Crystal; System; Theory; Remark; d_avg of the bonds involved in the stretching mode [Å]; Cartesian interatomic force constant along the bond [eV/Å²]; Contribution of the assigned motion to the band [%]
β-Si3N4(0001) with 6.0 NH2 and 6.0 NH per nm²; "band of the antisymmetric Si-O stretch of O bonded to C and Si (mixed with the skeletal bend at Si bonded to C, N and two O; one mode per cell) at the reacting site after the step N-H* + Si(nPr)(OMe)3 → N-Si(nPr)(OMe)2* + MeOH, 1.5 nm² cell"; r2SCAN+rVV10; the product may have lower forms; 1.648; 22.6; 40
a-SiO₂ with 4.1 surface OH sites per nm²; "band of the Si-O stretch of OH bonded to Si (mixed with the motion of the slab's own bonds; the lower in wavenumber of 2 such; 4 modes per cell) at the reacting site before the step O-H* + SiMe2(NMe2)2 → O-SiMe(NMe2)2* + CH4, 1.5 nm² cell"; r2SCAN+rVV10; one small patch, and a learned potential made the glass; 1.621; 27.8; 73